According to PBEsol ΔSCF on r2SCAN+rVV10 geometries, a surface Mo atom (bonded to O and 10 Mo, and to N of the adsorbate; 1.0 Å below the adsorbate-free surface's top heavy atom) beside the adsorbed product of the step SiMe3(NMe2) → SiMe3* + NMe2* on 0.5 ML O(3-fold hollow)/Mo(110)-(2×1) (coverage = 0.89/nm2) (remark: its lab check passed, but had no case like this; the product may have lower forms) has a BE(Mo 3d5/2) relative to the Fermi edge with single-line experimental calibration of 228.14 eV and a Mo 3d5/2 BE shift from the substrate signal of 0.24 eV.